Calculated properties

Q: What does HISS give for Cu4O3 in I41/amd?
A: The net spin moment is 0.29 μB per atom.

Task: estimate the r2SCAN meta-GGA result for BaMoPO6 in P-31c.
Answer: density ρ 4.862 g cm⁻³, mean distance to the closest neighbouring atom 1.855 Å, a 5.011 Å, c lattice constant 11.32 Å and average P-site bond length (6 nearest neighbors) 1.719 Å

Q: What does SevenNet-0 (machine-learned potential) give for Ti5Mo3 in P4/mmm (-2.25% uniaxial strain along [001])?
A: The cell volume per atom is 16.0 Å³/atom.

Task: estimate the PET-OMat-S+D3(BJ) (machine-learned potential) result for LaGdH2I4 in C2/m.
Answer: lowest zone-centre optic mode frequency (negative when imaginary) 18.31 1/cm

Task: estimate the r2SCAN meta-GGA result for BaGe7P12 in R-3 (+1% (0001) biaxial strain).
Answer: ΔE vs. the undeformed cell 1.591 meV atom⁻¹ and mean in-plane stress σ∥ (positive = tensile) 1.233 GPa

Task: estimate the GW (G0W0@r²SCAN) result for In2O3 in C2/m (-3% biaxial strain in the (001) plane).
Answer: computed direct gap Eg,dir 1.994 eV
Experiment gives unstrained In2O3 (Ia-3) a band gap of 2.6 eV.

Task: estimate the DFT-LDA result for LiTlO in C2/m.
Answer: me* 0.35 mₑ

Q: What does WC give for InAlTe2 in R-3m?
A: The density of electronic states g(E) within roughly 0.2 eV on either side of the Fermi level is 0.198 states/eV per atom and the average Fermi velocity is 6.900 10⁵ m/s.